Simulation summary

Formula & Space group & System & Functional & Result \\
\hline
(021) Lu$_{3}$BC$_{3}$ surface & #63 & - & DFT (r2SCAN) & surface energy per unit area 1.64 J/m2 \\
Nb$_{4}$AlC$_{2}$ & #194 & - & DFT (r2SCAN) & mass per unit volume 6.98 g/cm³; E$_{hull}$ (compound itself excluded from the hull) -5 meV/atom; cohesive energy per atom 6.97 eV per atom; electronic density of states at the Fermi level N(E$_{F}$) 0.25 per eV per atom \\
GeSiTe$_{3}$ & #14 & - & r2SCAN+rVV10 & average volume per atom 33.3 Å^3/atom \\
Ba$_{2}$Ca$_{2}$Zn & #139 & - & r2SCAN+rVV10 & rigidity modulus 11 GPa; tensile modulus 26 GPa \\
Ca$_{23}$PbGe$_{4}$O$_{32}$ & #65 & - & hybrid DFT (HSE06) & average volume per atom 14.0 Å^3/atom \\
Np$_{2}$Ni$_{3}$Si & #194 & - & DFT (r2SCAN) & largest atom-resolved magnetic moment 3.27 μB; magnetization 0.00 T; magnitude of the spin polarization at the Fermi level 0.00 %; energy gain of the FM state over the most stable alternative spin configuration -49 meV per magnetic atom \\
(120) wurtzite-derived Zn$_{3}$WN$_{4}$ surface & - & - & DFT (LDA) & surface energy per unit area 1.19 J/m2 \\
Al$_{2}$CS & #122 & Zn atom occupying an Al lattice site & the study of a defect (r2SCAN, along one configuration coordinate) & full width at half-maximum (FWHM) of the defect-related PL band at 300 K 0.37 eV; defect Huang-Rhys factor S 6.7 \\